r²SCAN+rVV10 gives polar orthorhombic (Pca21) ZrO2 with Si on 6.25% of the cation sites ((111) film at -1% biaxial strain, one quasi-random Zr30Si2O64 cell, single domain, axis 1 the long one and 3 along the polarization as counted from fluorite) (remark: not checked against measurements) a piezoelectric stress constant e33 of -1.88 C/m², a piezoelectric stress constant e31 of -1.34 C/m², a piezoelectric stress constant e32 of -1.86 C/m², a piezoelectric stress constant e15 of -0.20 C/m² and a piezoelectric stress constant e24 of 0.93 C/m².
PBEsol predicts that B-substituted wurtzite AlN (4.17% cation-site substitution) (fully relaxed, single Al46B2N48 SQS, single domain) (remark: not checked against measurements) has a piezoelectric stress constant e33 of 1.56 C/m², a piezoelectric stress constant e31 of -0.62 C/m², a piezoelectric stress constant e15 of -0.31 C/m² and a thin-film piezoelectric stress constant e31,f (clamped) of -1.09 C/m².
LDA predicts that polar orthorhombic (Pca21) HfO2 with Ca on 6.25% of the cation sites and compensating vacancies on 3.12% of the O sites (Hf30Ca2O62 SQS (one configuration), (111) film, in-plane strain 0% biaxial, single domain, long axis labelled 1, polarization axis labelled 3 with its sense taken from the fluorite parent) (remark: not checked against measurements) has a piezoelectric stress constant e33 of -1.20 C/m², a piezoelectric stress constant e31 of -0.79 C/m², a piezoelectric stress constant e32 of -1.32 C/m², a piezoelectric stress constant e15 of -0.08 C/m² and a piezoelectric stress constant e24 of 0.61 C/m².
r2SCAN gives Mg-substituted wurtzite ZnO (50% cation-site substitution) ((0001) monodomain film, in-plane biaxial strain -3%, a single quasi-random Zn24Mg24O48 configuration) (remark: not checked against measurements) a piezoelectric stress constant e33 of 1.04 C/m², a piezoelectric stress constant e31 of -0.74 C/m², a piezoelectric stress constant e15 of -0.60 C/m² and a thin-film piezoelectric stress constant e31,f (clamped) of -1.19 C/m².